{"formula": "amorphous SiO2 with 4.1 OH per nm²", "case": "reaction OH* + EtOH → OEt* + H2O (EtOH = ethanol), 1.45 nm² cell", "xc": "rev-vdW-DF2//r2SCAN+rVV10", "remark": "r2SCAN+rVV10 missed its lab check on barriers; a higher saddle may lie on the way; one patch of a glass that a learned potential made; the saddle covers only part of the step; the slab has a lower form", "activation barrier (from the adsorbed state) [eV]": 1.33, "transition-state energy (relative to the separated reactants) [eV]": 0.36}
{"formula": "Cl-terminated Si(001)-(2×1) under −1.5% in-plane strain", "case": "reaction GeH4(g) + Cl* → H* + GeH3Cl(g) (exchange with a surface group; the two bonds swap partners) at a surface Si atom, 2.29 nm² supercell", "xc": "r2SCAN+rVV10", "remark": "not checked against measurements", "activation barrier (from the adsorbed state) [eV]": 1.70, "transition-state energy (relative to the separated reactants) [eV]": 1.57, "reverse barrier (from the adsorbed products) [eV]": 1.21}